{"compound": "polar orthorhombic (Pca21) Hf0.5Zr0.5O2", "system": "(101) film at +1% biaxial strain, one quasi-random Hf16Zr16O64 cell", "method": "r²SCAN+rVV10", "mean net Bader charge of Hf [e]": 2.73, "mean net Bader charge of Zr [e]": 2.69, "mean net Bader charge of O [e]": -1.36}